Simulation summary

[WC] tetragonal RbMgBi (P4/nmm, #129), -0.75% isotropic strain within the (110) plane: calculated E_g (direct) = 0.395 eV
[LDA] tetragonal Na5F4Br (I4/m, #87): volume = 14 Å³/atom
[r²SCAN] tetragonal LiAu2SbS4 (I-4, #82) (remark: without LO-TO splitting): top zone-centre optical mode = 350 cm⁻¹
[PET-OMAD-S+D3(BJ) (machine-learned potential)] hexagonal TiSiC2 (P63mc, #186), under an applied pressure of 5 GPa: volume = 11 Å³/atom